1. reaction AlCl3* → AlCl2* + Cl* on Al/Sc-terminated Al3Sc(111) precovered with 2.5 (MeCp) per nm², lateral cell area: 2.03 nm²: optB88-vdW//rev-vdW-DF2 (remark: the same calculation in rev-vdW-DF2 missed its lab check on clean surfaces' barriers; the saddle has no imaginary mode on a rigid slab; the surface itself rearranges; the layer rearranges into a higher form than its reference, and a lower one may exist; may include a further rebuilding of the surface) apparent activation energy relative to the gas-phase reactant -1.41 eV
2. loss of one O atom from adsorbed HCHO to the Rh(111) surface, leaving CH2* and O*, at a CH2CHCH2 precoverage of 3.0 per nm², lateral cell area: 1.01 nm²: RPBE//rev-vdW-DF2 (remark: any barrier to entering the layer is left out) apparent activation energy relative to the gas-phase reactant 1.13 eV
3. the reaction Ru(C6H6)(chd)* → Ru(chd)* + C6H6* on Ru(10-15) precovered with 1.2 chd per nm², 1.69 nm² cell, chd: 1,3-cyclohexadiene: optB88-vdW//rev-vdW-DF2 (remark: the same calculation in rev-vdW-DF2 missed its lab check on clean surfaces' barriers; DFT didn't follow the whole path) apparent activation energy relative to the gas-phase reactant -2.90 eV
4. dissociation of adsorbed Si2H6 into adsorbed SiH3SiH2 and H on F-precovered Mo(321) (10.8 F atoms per nm²), lateral cell area: 1.11 nm²: RPBE//rev-vdW-DF2 (remark: the saddle is mainly another motion than the bond's breaking) apparent activation energy relative to the gas-phase reactant 0.43 eV
5. H loss from Si3H8* to give SiH3SiH2SiH2* and H* on the Si-terminated (10-12) facet of TaSi2 already carrying 15.7 F adatoms per nm², lateral cell area: 1.53 nm²: rev-vdW-DF2 (remark: this method missed its lab check on clean surfaces' barriers; the layer has a lower arrangement that the search missed; the surface itself rearranges; counts from the reactant's rearranged layer; the search may have missed a lower arrangement of the layer; may include a further rebuilding of the surface) apparent activation energy relative to the gas-phase reactant 0.40 eV
6. Ir(acac)3* ⟶ Ir(acac)2* + acac* over Ir(211) at an acac precoverage of 1.1 nm⁻², 1.82 nm² cell, acac: acetylacetonate: r²SCAN+rVV10//rev-vdW-DF2 (remark: the same calculation in rev-vdW-DF2 missed its lab check on clean surfaces' barriers; any barrier to entering the layer is left out; DFT didn't follow the whole path) apparent activation energy relative to the gas-phase reactant -2.12 eV
7. the reaction Si2H6* → 2 SiH3* on Si-terminated PtSi(011) (axes b < a < c) precovered with 17.7 Pt per nm², 1.58 nm² cell: RPBE//rev-vdW-DF2 (remark: only an estimate, as no saddle converged; a reactant or product has no intact minimum) apparent activation energy relative to the gas-phase reactant 0.76 eV
8. reaction Cu(Me-amd)* → Cu* + Me-amd* on Al-terminated θ-CuAl2(001) precovered with 2.2 Me-amd per nm², 1.83 nm² cell, Me-amd: N,N'-dimethylacetamidinate: optB88-vdW//rev-vdW-DF2 (remark: the same calculation in rev-vdW-DF2 missed its lab check on clean surfaces' barriers; the layer has a lower arrangement that the search missed; the saddle has no imaginary mode on a rigid slab; the surface itself rearranges; any barrier to entering the layer is left out) apparent activation energy relative to the gas-phase reactant -4.39 eV